| Formula | Symmetry | System | Theory | Substitution energy E_sub [eV] |
|---|---|---|---|---|
| Y2BiO2 | I4/mmm | C substituting for O, 1 in 10 | SevenNet-0 (machine-learned potential) | 7.5 |